{"formula": "CuGa3P2S2", "sg": "P-4m2, #115", "xc": "PET-OMat-S (machine-learned potential)", "volume [Å³/atom]": 20.0}
{"formula": "KRbMg2Sb2", "sg": "P4mm", "xc": "vdW-DF3-opt1", "volume [Å³/atom]": 31.8}
{"formula": "ordered Mg0.2Zn0.8Se", "sg": "R3m, #160", "xc": "rev-vdW-DF2", "volume [Å³/atom]": 24.2}
{"formula": "Ti2Pd2GeSi", "sg": "R3m, #160", "case": "+1.2% biaxial strain in the (0001) plane", "xc": "r2SCAN", "volume [Å³/atom]": 17.2}
{"formula": "RbBa2AgBr6", "sg": "R3, #146", "xc": "r2SCAN", "volume [Å³/atom]": 39.9}
{"formula": "SrAgO2", "sg": "P4/mmm, #123", "case": "-0.8% uniaxial strain along [001]", "xc": "r2SCAN+D4", "volume [Å³/atom]": 14.6}
{"formula": "Mg2LaSi2", "sg": "P4/mmm, #123", "xc": "r2SCAN", "volume [Å³/atom]": 21.7}
{"formula": "Fe5NiGa2", "sg": "I4/mmm, #139", "xc": "r2SCAN+rVV10", "volume [Å³/atom]": 11.8}